Calculated properties

According to HSE, an O atom (bonded to 2 Si at 1.61 Å with an angle of 132°; 2.6 Å into the amorphous SiO2 from the Si/SiO2 interface at the channel's lower face) in a stack of HfO2 on Si(110) with an interfacial SiO2 layer (remark: one small model of the interface) has an oxygen partial atomic charge (IAO scheme, ground state) of -0.92 e.

At the HSE level, an O atom (bonded to 2 Si at 1.63 Å with an angle of 128°; 3.2 Å from the defect's centre; 2.1 Å into the amorphous SiO2 from the interface) at an O dangling bond (backed by one Si) with Cl in place of the O (charge 0; 4.0 Å into the amorphous SiO2 from the interface) in a stack of (001)Si/SiO2 structure (remark: one small model of the interface) shows an oxygen partial atomic charge (IAO scheme, ground state) of -0.91 e.

According to HSE, an O atom (bonded to 1 O at 1.42 Å and 2 Hf at 2.03 to 2.16 Å; bonded to the added O; 0.1 Å into the orthorhombic HfO2 from the interface) at interstitial O (charge 0; 1.3 Å into the amorphous SiO2 from the interface) in a stack of interface model of orthorhombic HfO2(100) on a-SiO2 (remark: one small model of the interface) has an oxygen partial atomic charge (IAO scheme, ground state) of -0.38 e.

At the HSE level, an O atom (bonded to 1 H at 0.99 Å, 1 Zn at 1.94 Å and 2 In at 2.15 to 2.35 Å; bonded to the added H; 4.8 Å into the amorphous InGaZnO4 from the interface) at Mg on Ga's site with added H (charge 0; 4.3 Å into the amorphous InGaZnO4 from the interface) in a stack of model 2 of an amorphous SiO2 film on amorphous InGaZnO4 (remark: one small model of the interface) shows an oxygen partial atomic charge (IAO scheme, ground state) of -0.83 e.